Simulation summary

* non-crystalline InGaZnO4 formed by cooling at 3 kelvin per picosecond, O atom (bonded to 3 In; 2.63 Å from the defect) at an O vacancy holding two H (charge +2; as one H on metal and a hydroxyl; the missing O was bonded to 2 In and 1 Ga; nearest metals Ga at 1.9 Å, In at 2.0 Å, In at 2.3 Å, Ga at 3.3 Å and Zn at 3.6 Å): LAK on r2SCAN geometries (remark: such values missed their lab check; a learned potential made the glass) quadrupole coupling C_Q of ¹⁷O 4.08 MHz